PBEsol predicts that Ga transport along the Σ11 (113)/[1-10] symmetric tilt grain boundary in face-centred cubic Cu (remark: the same calculation in r2SCAN missed its lab check) has an energy of the substitutional Ga above the most stable state of Ga there of 0.00 eV, an energy of the pair of substitutional Ga and a vacancy on Cu sites above the most stable state of Ga there of 0.97 eV and an energy of the Ga interstitial or interstitialcy above the most stable state of Ga there of 2.12 eV.